Computed values

Bi1 S1 Sb1 Se1 Te1 [Pm, monoclinic]; rev-vdW-DF2; energy of mixing ΔE_mix (reference states: Sb2SSeTe and Bi2SSeTe, both in space group Pm): -0.839 meV atom⁻¹
Bi1 I1 Mg1 Sr1 [R-3m, rhombohedral], two-dimensional crystal, number of layers: 1; HISS; theoretical band gap Eg: 2.1 eV
C5 Ta3 W2 [Immm, orthorhombic]; MACE-MPA-0 (machine-learned potential); formation energy per atom: -0.3 eV/atom
Cd2 P2 Ra1 [I4/mmm, tetragonal], neutral Cd vacancy (V(Cd)), 25-atom simulation cell, with respect to the elemental phases; DFT-r2SCAN; defect formation enthalpy ΔHf: 1.7 eV
c-hafnium(IV) nitride, neutral N vacancy (V(N)), 28-atom simulation cell; DFT-r2SCAN; mean outward NN displacement Δr around the defect: 0.003 Å; largest atomic shift in the host crystal: 0.109 Å
Bi8 O8 S1 Te3 [P4/mmm, tetragonal]; DFT-PBEsol; formation energy per atom: -1.0 eV/atom
Ba1 H4 Mg1(110) slab [Cmcm, orthorhombic], film thickness 3.9 Å; HSE06+BSE; Eb^exc of the direct-exciton ground state: 1.615 eV; energy of the first bright exciton: 2.646 eV
Co2 Sn1 Zr2(100) slab [Cmmm, orthorhombic], film thickness 7.8 Å; DFT-r2SCAN; surface energy σ: 1.9 J/m^2
SrPt2InSb [P21/m], (010) surface, 9.0 Å film; PET-OMat-S (machine-learned potential); surface energy σ: 0.6 J/m^2
B2 Ni1 Rh3(100) slab [C2/m, monoclinic], film thickness 10.9 Å; DFT-PBEsol; E_vac − EF: 4.9 eV
SrMgPd, (100) film, about 8 Å thick; DFT-r2SCAN; theoretical band gap Eg: 0.0 eV
Ti6Rh7Al16 [Fm-3m], neutral Al-on-Rh antisite (site 1 of 2), 29-atom cell; DFT-PBEsol; electronic density of states near the Fermi level (within about 0.4 eV): 0.399 states/eV per atom